{"compound": "RhPtNi2Ge2", "space_group": "#99", "system": "neutral Rh vacancy defect, vs. pure elements, 24 atoms/cell", "method": "MS2", "remark": "doubtful: it includes the strain energy of another functional's geometry", "E_f [eV]": 1.11}
{"compound": "Zr3Ga3Al", "space_group": "#12", "method": "PET-MAD-S 1.6 (machine-learned potential)", "remark": "without LO-TO splitting", "top zone-centre optical mode [1/cm]": 359}
{"compound": "Pt3AuZn2(110) surface", "space_group": "#123", "system": "d_slab = 8.0 Å", "method": "PBEsol", "specific surface energy [J m⁻²]": 1.76}
{"compound": "B3 BeS", "system": "substitutional Ir impurity at the Be site, 1 of 27 replaced", "method": "r²SCAN", "substitution energy [eV]": 4.58}
{"compound": "Al3GaSe2S2", "space_group": "#8", "method": "HSE06+D3", "computed Eg [eV]": 2.26}
{"compound": "CdHg2S3", "space_group": "#9", "system": "substitutional P impurity at the S site (site 3 of 3), 1 of 18 replaced", "method": "PBEsol", "computed electronic gap between occupied and empty levels [eV]": 0.000}
{"compound": "Li4Ba2Cd4Si3Ge", "space_group": "Cm", "method": "PET-OMat-S (machine-learned potential)", "modulus of rigidity (Hill average) [GPa]": 25.69, "VRH-averaged elastic modulus E [GPa]": 63.34, "max. Γ phonon freq. (computed cell) [1/cm]": 326.9, "energy of mixing ΔE_mix (reference states: Li2BaCd2Ge2 and Li2BaCd2Si2, both in space group R-3m) [meV/atom]": 0.900, "Hill-averaged Poisson ratio": 0.233, "polycrystalline longitudinal elastic wave velocity vl [km s⁻¹]": 3.946}
{"compound": "MgSnSi2O6", "space_group": "R3", "system": "sheet, 2 layers", "method": "PBEsol+D3(BJ)", "remark": "doubtful", "CBM depth below vacuum [eV]": 0.88}
{"compound": "ordered In0.75Al0.25N", "space_group": "#31", "system": "neutral N vacancy defect (site 2 of 4), vs. pure elements, 32 atoms/cell", "method": "r2SCAN+D4", "E_f [eV]": 2.80}
{"compound": "La2Zn3Ga4Sn", "space_group": "C222", "system": "Al substituting for Ga (site 2 of 3), 1 in 12", "method": "PBEsol", "substitution energy [eV]": 0.19}
{"compound": "monoclinic Na3FeF6", "system": "neutral F vacancy defect (site 1 of 3), 40-atom supercell", "method": "r2SCAN+rVV10", "total magnetic moment per cell [Bohr magnetons]": 19, "largest local magnetic moment (spin contribution) [Bohr magnetons]": 4.108}
{"compound": "TaMoS3Se", "space_group": "#160", "system": "substitutional Br impurity at the Se site, 1 of 4 replaced", "method": "OFR2", "mean density of states in a window of roughly ±0.4 eV centred on EF [states/eV per atom]": 0.425}
{"compound": "Nb2V3Tl", "space_group": "#38", "method": "PBEsol", "atomic volume [A^3/atom]": 16.0}
{"compound": "MoVS4", "space_group": "#8", "system": "nanosheet, 1 monolayer", "method": "r²SCAN", "workfunction [eV]": 6.12}
{"compound": "Mn2Pd3(101) surface", "space_group": "#139", "system": "d_slab = 9.0 Å", "method": "r²SCAN", "remark": "not the ground state", "magnetic moment [μB per atom]": 1.91}
{"compound": "La4Te3S", "space_group": "R-3m", "system": "(11-20) surface, 8.7 Å film", "method": "r²SCAN", "specific surface energy [J m⁻²]": 0.80}